Simulation summary

At the HSE06 hybrid DFT level, indium substituting for zinc (In_Zn) in tetragonal AgMnS4Zn2 (space group I-42m) (substituted fraction x = 1/8) shows a substitution energy of -0.77 eV.
At the vdW-DF level, a neutral Hf vacancy (site 2 of 2) in Hf2ZrVSe8 (space group P2/m) (24-atom cell) shows a density of states within about 0.4 eV of the Fermi level of 0.445 states/eV per atom, a spin polarisation near the Fermi level of 52.96 %, a net spin moment of the cell of 2.176 μB and a largest spin moment on one atom of 1.359 μB.
According to HISS+SOC, monoclinic RuSeTe (space group P21/c) has a mean electron effective mass of 0.52 m_e.
At the r2SCAN meta-GGA level, the trigonal Al3As3InP(11-20) surface (space group P3m1) (film thickness 10.1 Å) shows a calculated smallest direct gap of 1.833 eV.
According to r2SCAN meta-GGA, triclinic BeCdHg3S5 (space group P1) has a volume of 23.0 Å³/atom.
At the r2SCAN meta-GGA level, V2MoSi (space group P42/mmc) shows an elastic constant C33 of 429.5 GPa, an elastic constant C44 of 113.2 GPa, a Poisson's ratio (Hill average) of 0.264, a longitudinal speed of sound in a polycrystal of 7.543 km/s, a transverse speed of sound in a polycrystal of 4.273 km/s and an elastic Debye temperature of 595.4 K.
According to SevenNet-0 (machine-learned potential), a neutral missing oxygen atom (v_O) (4-fold site) in rhombohedral CaMgO6Ti2 (space group R3) (40-atom supercell, elemental reference states) has a formation energy of 5.50 eV.
According to rev-vdW-DF2, triclinic Ag3C4CuN4O4 (space group P-1) (remark: doubtful: the cell and its end members may not have kept one structure) has an energy of mixing from AgNCO and CuNCO in the Cmcm structure of -1.948 meV/atom.
At the r2SCAN meta-GGA level, rhombohedral FeMnNi2 (space group R3m) (remark: doubtful) shows a bulk modulus of 165 GPa.
At the SCAN+rVV10 level, the (10-10) surface of Ca3ZnAl3Sn2 (space group P-62m) (18.8 Å film) (remark: doubtful: it includes the strain energy of another functional's geometry) shows a surface energy of 0.94 J/m2.
According to DFT (PBEsol), tetragonal GeHgSb2 (space group I-42d) has an elastic constant C33 of 64.33 GPa, an elastic constant C44 of 26.85 GPa and a Poisson's ratio (Hill average) of 0.314.
At the vdW-DF-cx level, phosphorus substituting for selenium (P_Se) (site 1 of 4) in triclinic HfSe8Sn3 (space group P-1) (substituted fraction x = 1/16) (remark: doubtful: the moment doesn't fit the electron count, so bands are partly filled on this k-mesh) shows a net spin moment of the cell of 0.576 μB and a largest spin moment on one atom of 0.125 μB.
According to optB88-vdW, Ti substituting for Ta in TaPd2 (space group Immm) (1 in 9) has a density of states within about 0.4 eV of the Fermi level of 0.607 states/eV per atom.
At the r2SCAN+D3(BJ)-ATM level, orthorhombic Ge3La3Pd (space group Imm2) (remark: doubtful: it includes the strain energy of another functional's geometry) shows a formation energy of -0.95 eV/atom.
According to BEEF-vdW, the orthorhombic CaInNSr(001) surface (space group Cmcm) (film thickness 7.4 Å) has a calculated band gap of 0.00 eV.
At the HSE06 hybrid DFT level, the orthorhombic PdRu5Zr6(001) surface (space group Immm) (film thickness 6.9 Å) shows a density of states within about 0.2 eV of the Fermi level of 0.542 states/eV per atom.
According to HSE06 hybrid DFT, a (110)-oriented film of NbPd3Zr4 (~7 Å thick) has a work function of 3.97 eV.
At the SCAN+rVV10 level, lanthanum substituting for tantalum (La_Ta) in tetragonal MoNTa (space group P4/nmm) (25% La-doped) shows a density of states within about 0.4 eV of the Fermi level of 0.314 states/eV per atom.
According to HSE06 hybrid DFT, the SC16 AsGa(001) surface (film thickness 10.4 Å) has a calculated band gap of 1.23 eV. As measured, bulk AsGa (sphalerite, F-43m) has a band gap of 1.43 eV (at Γ).
At the HSE12 level, a neutral missing gold atom (v_Au) (next to 3 Ag, 1 Au and 8 Pd) in triclinic AgAu2Pd4 (space group P1) (28-atom supercell) shows a density of states within about 0.4 eV of the Fermi level of 0.558 states/eV per atom.
According to HISS+SOC, the monoclinic Cu2GeHgS3Te(010) surface (space group Cm) (film thickness 11.9 Å) has a calculated smallest direct gap of 1.982 eV.
At the HSE06+D3(BJ) level, triclinic Bi2CN17 (space group P1) (far configuration) shows a calculated gap between filled and empty levels of 1.377 eV, a net spin moment of the cell of 2 μB and a largest spin moment on one atom of 0.248 μB.
According to DFT (PBEsol), nitrogen substituting for oxygen (N_O) (next to 2 In and 1 Ir) in monoclinic InIrO4 (space group P21/c) (substituted fraction x = 1/16) has a substitution energy of 3.39 eV.
According to MACE-MPA-0 (machine-learned potential), a neutral Sr vacancy in Sr4TaTi3O12 (space group Im-3m) (40-atom cell, from the pure elements) has a formation energy of 3.90 eV.